DFT results

Crystal	Space group	System	Functional	Density of states within about 0.4 eV of the Fermi level [states/eV per atom]
hexagonal Ta₂NbN₃	No. 174	Zr substitutional on Ta (3-fold site), 8.33% Zr	DFT-PBE	0.102
orthorhombic YHfC₄	No. 47	-	PW91	0.198
monoclinic Ir₂PdNiSi₄	No. 6	-	DFT (LDA)	0.270
rhombohedral ordered Si₃.₅Ge₁.₅C₂	No. 160	P substitutional on C (site 4 of 4), 25% P	GFN1-xTB (tight binding)	0.198
cubic ordered Hf₀.₇₅Zr₀.₂₅N	No. 221	-	DFT-PBEsol	0.295
trigonal NbWMo	No. 156	-	DFT-PBE	0.514
Sn2Ge2C	Cm	In substituting for Sn (site 2 of 4), 8.33% In	DFT-PBE	0.162
trigonal ordered Ta₀.₃₇₅Nb₀.₆₂₅N	No. 156	-	DFT-PBE	0.101